Computed values

[r2SCAN on r2SCAN+rVV10 geometries] hydroxylated α-cristobalite SiO2(101) (single silanols, 4.9 OH/nm²), C atom (in C8H21HfN2O2; bonded to 2 H, O and C; one of 2 alike) of the adsorbed product of the step O-Hf(NEtMe)3* + glycol → O-Hf(NEtMe)2(OCH2CH2OH)* + HNEtMe (earlier: Hf(NEtMe)4 binds at O-H and loses NEtMe as HNEtMe), areal coverage of 0.61 per square nanometer (remark: the product may have lower forms): ground-state Bader charge of C = 0.61 e, Q_Bader of C (final state, incl. core-hole charge) = -0.54 e, adsorbate Bader electron gain in the core-hole state (overstates charge transfer) = 0.11, initial-state C 1s CLS range over like atoms (max − min) = 0.10 eV
[LAK on r2SCAN geometries] low-density amorphous InGaZnO4 (4.75 g/cm³), H atom (neighbours In at 2.30 Å (which has 5 O); nearest O at 2.24 and 2.29 Å) with the most spin in its sphere at interstitial H (charge 0; as H on metal; nearest metals In at 2.3 Å, In at 2.5 Å, In at 2.6 Å, Ga at 2.7 Å and In at 2.8 Å) (remark: a learned potential made the glass; the structure isn't a minimum in HSE06; this form is never the stable one in HSE06): ¹H Fermi contact hyperfine coupling = 1154 MHz, principal value of A(¹H) with the smallest magnitude = 1150 MHz, middle eigenvalue of the ¹H hyperfine matrix (ordered by magnitude) = 1154 MHz, principal ¹H hyperfine coupling constant of greatest magnitude = 1157 MHz